harmonic transition-state theory on RPBE//rev-vdW-DF2 run on the reaction HCOOH* → COOH* + H* on Ru(0001) precovered with 9.8 CO per nm², 1.02 nm² cell finished: log10 of the forward rate constant in s⁻¹ (200 °C) = -0.9, log10 of the forward rate constant in s⁻¹ (300 °C) = 1.4, log10 of the forward rate constant in s⁻¹ (400 °C) = 3.0, log10 of the backward rate constant in s⁻¹ (300 °C, per site at unit coverages) = 3.6